DFT results

When rhombohedral Na$_{2}$MoBr$_{6}$ [R$\bar{3}$] (under uniaxial strain of -4.5% in the [11$\bar{2}$0] direction) is calculated with PBEsol+DMFT, the highest long-lived on-site d-electron moment in the paramagnetic (PM) phase is 1.925 μB, the instantaneous d-shell moment (maximum over sites) is 2.362 μB and the m*/m$_{band}$ is 3.349.

We ran PBEsol+DMFT on orthorhombic Sc$_{2}$Mn$_{2}$Ni$_{3}$Ru [Fmmm] and found that its highest long-lived on-site d-electron moment in the paramagnetic (PM) phase is 3.617 μB and its instantaneous d-shell moment (maximum over sites) is 3.759 μB.

When monoclinic CoCu$_{5}$ [C2/m] is calculated with PBEsol+DMFT, the highest long-lived on-site d-electron moment in the paramagnetic (PM) phase is 1.206 μB, the instantaneous d-shell moment (maximum over sites) is 1.667 μB and the m*/m$_{band}$ is 3.327.

When tetragonal TiNb$_{2}$Mn$_{3}$ [P4/mmm] is calculated with PBEsol+DMFT, the highest long-lived on-site d-electron moment in the paramagnetic (PM) phase is 0.245 μB, the instantaneous d-shell moment (maximum over sites) is 1.884 μB and the m*/m$_{band}$ is 1.350.

We ran PBEsol+DMFT on hexagonal cobalt carbodiimide (CoCN$_{2}$) [P6$_{3}$/mmc] (-3% biaxial (0001) strain at constant perpendicular cell length) and found that its highest long-lived on-site d-electron moment in the paramagnetic (PM) phase is 0.274 μB, its instantaneous d-shell moment (maximum over sites) is 1.314 μB and its m*/m$_{band}$ is 1.560.

When trigonal Ta$_{4}$W$_{2}$Mo$_{3}$ [P$\bar{3}$m1] is calculated with PBEsol+DMFT, the highest long-lived on-site d-electron moment in the paramagnetic (PM) phase is 0.063 μB, the instantaneous d-shell moment (maximum over sites) is 1.739 μB and the m*/m$_{band}$ is 1.032.

We ran PBEsol+DMFT on CoAlSi [F-43m] and found that its highest long-lived on-site d-electron moment in the paramagnetic (PM) phase is 0.108 μB, its instantaneous d-shell moment (maximum over sites) is 1.288 μB and its m*/m$_{band}$ is 1.197.

We ran PBEsol+DMFT on WC-type molybdenum mononitride [P$\bar{6}$m2] (+3.6% [11$\bar{2}$0]/[0001] shear strain) and found that its highest long-lived on-site d-electron moment in the paramagnetic (PM) phase is 0.070 μB, its instantaneous d-shell moment (maximum over sites) is 1.698 μB and its m*/m$_{band}$ is 1.113.

We ran PBEsol+DMFT on MnIr2Al [Fm-3m] (on the lattice of MnCo2Al) and found that its highest long-lived on-site d-electron moment in the paramagnetic (PM) phase is 3.300 μB and its instantaneous d-shell moment (maximum over sites) is 3.503 μB.

We ran PBEsol+DMFT on orthorhombic VRu$_{5}$ [Cmmm] and found that its highest long-lived on-site d-electron moment in the paramagnetic (PM) phase is 0.180 μB, its instantaneous d-shell moment (maximum over sites) is 1.831 μB and its m*/m$_{band}$ is 1.224.

We ran PBEsol+DMFT on orthorhombic Hf$_{5}$Mo [Cmmm] and found that its highest long-lived on-site d-electron moment in the paramagnetic (PM) phase is 0.111 μB, its instantaneous d-shell moment (maximum over sites) is 1.697 μB and its m*/m$_{band}$ is 1.021.

When MoCu2 [I4/mmm] is calculated with PBEsol+DMFT, the highest long-lived on-site d-electron moment in the paramagnetic (PM) phase is 0.151 μB, the instantaneous d-shell moment (maximum over sites) is 1.776 μB and the m*/m$_{band}$ is 1.097.